formula & system & method & remark & result \\
\hline
gaseous Rh(acac)(C2H4)2 & name: (acetylacetonato)bis(ethylene)rhodium & B2GP-PLYP-D3(BJ)//ωB97X-D3(BJ) & not checked against measurements & vertical ionization energy 7.60 eV; adiabatic ionization energy 7.40 eV; adiabatic electron affinity 0.21 eV; anion vertical detachment energy 2.77 eV \\
gaseous ReCl4 & name: rhenium tetrachloride & r2SCAN-D4//ωB97X-D3(BJ) & not checked against measurements & vertical ionization energy 8.45 eV; adiabatic ionization energy 7.94 eV; vertical electron affinity 2.27 eV; adiabatic electron affinity 3.27 eV; anion vertical detachment energy 4.01 eV \\
gaseous Ta(NtBu)Br & name: bromo(tert-butylimido)tantalum & PBE0-D3(BJ)//ωB97X-D3(BJ) & not checked against measurements; a ground state's spin is unsure & vertical ionization energy 6.98 eV; adiabatic ionization energy 6.75 eV; vertical electron affinity 1.31 eV; adiabatic electron affinity 1.62 eV \\
gaseous SiH2(OH)2 & name: dihydroxysilane & ωB97M-V//ωB97X-D3(BJ) & not checked against measurements & vertical ionization energy 11.59 eV; adiabatic ionization energy 10.56 eV \\
gaseous HOCH2CH2OH & name: ethylene glycol & ωB97M-V//ωB97X-D3(BJ) & - & vertical ionization energy 10.51 eV; adiabatic ionization energy 9.51 eV \\
gaseous SnFI & name: fluoroiodotin & PBE0-D3(BJ)//ωB97X-D3(BJ) & not checked against measurements & vertical ionization energy 9.50 eV; adiabatic ionization energy 9.19 eV; adiabatic electron affinity 1.57 eV \\
gaseous WO3 & name: tungsten trioxide & B2GP-PLYP-D3(BJ)//ωB97X-D3(BJ) & not checked against measurements; spin-contaminated & vertical ionization energy 11.77 eV \\
gaseous Ga(vinyl) & name: vinylgallium & ωB97M-V//ωB97X-D3(BJ) & not checked against measurements & vertical ionization energy 8.08 eV; adiabatic ionization energy 7.89 eV \\
gaseous La(OH)3 & name: trihydroxolanthanum & B2GP-PLYP-D3(BJ)//ωB97X-D3(BJ) & not checked against measurements & vertical ionization energy 10.10 eV; adiabatic ionization energy 9.25 eV; vertical electron affinity 0.19 eV; adiabatic electron affinity 0.30 eV; anion vertical detachment energy 0.44 eV \\
gaseous GeCl2(NH3) & name: amminedichlorogermanium & B2GP-PLYP-D3(BJ)//ωB97X-D3(BJ) & not checked against measurements & vertical ionization energy 9.24 eV; adiabatic ionization energy 8.61 eV; adiabatic electron affinity (the anion is in loosely held pieces) 0.82 eV; anion vertical detachment energy (the anion is in loosely held pieces) 1.88 eV \\
gaseous SnH3(tBu) & name: (tert-butyl)trihydridotin & r2SCAN-D4//ωB97X-D3(BJ) & not checked against measurements & vertical ionization energy 8.90 eV; adiabatic ionization energy 7.97 eV \\
gaseous MnH(CO)3 & name: tricarbonylhydridomanganese & CCSD(T)//ωB97X-D3(BJ) & not checked against measurements; a ground state's spin is unsure; spin-contaminated & vertical ionization energy 7.48 eV; vertical electron affinity 1.14 eV; adiabatic electron affinity 1.70 eV \\
gaseous MgCp(SH) & name: (cyclopentadienyl)(sulfanyl)magnesium & PBE0-D3(BJ)//ωB97X-D3(BJ) & not checked against measurements & vertical ionization energy 8.54 eV; adiabatic ionization energy 8.47 eV; adiabatic electron affinity 0.35 eV; anion vertical detachment energy 1.04 eV \\
gaseous Si2Me6 & name: hexamethyldisilane & PBE0-D3(BJ)//ωB97X-D3(BJ) & not checked against measurements & vertical ionization energy 8.44 eV; adiabatic ionization energy 7.58 eV \\
gaseous C2HF & name: fluoroacetylene & PBE0-D3(BJ)//ωB97X-D3(BJ) & - & vertical ionization energy 11.21 eV; adiabatic ionization energy 10.94 eV \\
gaseous BMeCl2 & name: dichloro(methyl)borane & ωB97M-V//ωB97X-D3(BJ) & - & vertical ionization energy 11.50 eV; adiabatic ionization energy 10.89 eV \\
gaseous MoCl2(OMe) & name: dichloro(methoxo)molybdenum & r2SCAN-D4//ωB97X-D3(BJ) & not checked against measurements & vertical ionization energy 8.41 eV; adiabatic ionization energy 7.81 eV; vertical electron affinity 0.91 eV; adiabatic electron affinity 1.57 eV; anion vertical detachment energy 2.52 eV \\
gaseous Ti(NH2)2(NMe2) & name: diamido(dimethylamido)titanium & r2SCAN-D4//ωB97X-D3(BJ) & not checked against measurements & vertical ionization energy 5.95 eV; adiabatic ionization energy 5.87 eV \\
gaseous BH3(py) & name: trihydrido(pyridine)boron & CCSD(T)//ωB97X-D3(BJ) & not checked against measurements & vertical ionization energy 9.84 eV; adiabatic ionization energy 8.54 eV; vertical electron affinity 0.15 eV; adiabatic electron affinity 0.50 eV; anion vertical detachment energy 0.56 eV \\
gaseous Ru(OH)4 & name: tetrahydroxoruthenium & r2SCAN-D4//ωB97X-D3(BJ) & not checked against measurements & vertical ionization energy 8.59 eV; adiabatic ionization energy 8.21 eV; vertical electron affinity 0.47 eV; adiabatic electron affinity 2.47 eV; anion vertical detachment energy 2.64 eV \\
gaseous ReO3H & name: hydridotrioxorhenium & r2SCAN-D4//ωB97X-D3(BJ) & not checked against measurements & vertical ionization energy 12.15 eV; adiabatic ionization energy (the cation is rearranged) 9.89 eV; vertical electron affinity 1.24 eV; adiabatic electron affinity 1.59 eV; anion vertical detachment energy 1.96 eV \\
gaseous HfF(NH3) & name: amminefluorohafnium & B2GP-PLYP-D3(BJ)//ωB97X-D3(BJ) & not checked against measurements & vertical ionization energy 5.95 eV; adiabatic ionization energy 5.94 eV; vertical electron affinity 0.07 eV \\
gaseous Co(NMe2) & name: (dimethylamido)cobalt & PBE0-D3(BJ)//ωB97X-D3(BJ) & not checked against measurements; a ground state's spin is unsure; an electronic state is unsure; not a one-electron transition, so may not be a spectrum's first strong band & vertical ionization energy 6.61 eV \\
gaseous ReH3 & name: rhenium trihydride & CCSD(T)//ωB97X-D3(BJ) & not checked against measurements; a ground state's spin is unsure; spin-contaminated & vertical ionization energy 8.96 eV \\